1. SiC [F-43m], interstitial O at the C core of the 90° Shockley partial, Burgers vector 1/6⟨112⟩, line along ⟨110⟩, glide plane (111), core structure: glide set, with the double-period reconstruction, one defect per 12.3 Å of line: dielectric-dependent r²SCAN hybrid on r²SCAN geometries (remark: the same calculation in r2SCAN missed its lab check in Si; the core shifts or is rebuilt, so it depends on the defects' spacing) binding energy to the dislocation (positive if they attract, Fermi level at mid-gap, charge +2 at the core and 0 in the bulk) 4.67 eV
2. SiH4* → SiH3* + H* on F-precovered, Si-terminated tetragonal MoSi2(112) (9.7 F/nm²), slab cell with a surface area of 1.24 nm²: harmonic transition-state theory on RPBE//rev-vdW-DF2 (remark: the barrier may be too high, as the path starts above the reactants' lowest state; the surface itself rearranges; the layer rearranges into a higher form than its reference, and a lower one may exist; may include a further rebuilding of the surface) log10 of the reaction probability per collision from the gas (300 °C, if the layer doesn't block it) -15.2
3. amorphous HfO2 with 6.7 OH groups/nm², S atom (bonded to O and 2 Cl) of intact adsorbed SOCl2, adsorbate coverage of 0.84 per nm²: r²SCAN+rVV10 (remark: one small patch, and a learned potential made the glass; at best metastable, as a reacted form is lower) bond length S-O 1.45 Å, shortest bond length S-Cl 2.11 Å, longest bond length S-Cl 2.16 Å, height above the adsorbate-free surface's top heavy atom -1.1 Å
4. Zr(CH2)(CH3) adsorbed on the ZrAl3(110) surface, D0₂₃ structure, Al-terminated: optB88-vdW//rev-vdW-DF2 (remark: the same calculation in rev-vdW-DF2 missed its lab check) formation energy (against Zr(s), CH4(g) and H2(g)) 0.62 eV